DFT results

revPBE run on hexagonal Ti2GaAs3 (P-6m2, hexagonal) finished: average DOS within approximately ±0.4 eV of the Fermi level = 0.481 states/eV per atom
r2SCAN run on (0 0 1) monoclinic TiMoSi4 surface (P2/c, monoclinic), 8.9 Å slab finished: calculated electronic band gap = 0.00 eV
r2SCAN run on (1 0 0) cristobalite-type boron arsenate surface (I-4, tetragonal), 4.6 Å slab finished: VBM depth below vacuum = 6.77 eV
PBE run on bct elemental silicon (I4/mmm, tetragonal) finished: calculated electronic band gap = 0.22 eV; vs experimental value: Si (Fd-3m): band gap = 1.12 eV (298 K, undoped)
r2SCAN+rVV10 run on rhombohedral La2GeBr2 (R-3m, rhombohedral), 2D slab, 3 layers thick finished: VBM depth below vacuum = 4.90 eV
SevenNet-0 (machine-learned potential) run on Y2PCl3 (P4/mmm), neutral Y vacancy, 24-atom cell, from the pure elements finished: formation energy E_f = 5.49 eV
MACE-MPA-0+D3(BJ) (machine-learned potential) run on elpasolite cesium lithium yttrium chloride, rubidium incorporated on the cesium sublattice (Rb_{Cs}), 1/8 substitution finished: substitution energy E_sub = 0.17 eV
PBEsol run on tetragonal CuZr2Sb3 (P-4m2, tetragonal), silicon incorporated on the antimony sublattice (Si_{Sb}) (5-fold site), dopant: Si, 16.7% (remark: doubtful) finished: unit-cell edge length c = 8.634 Å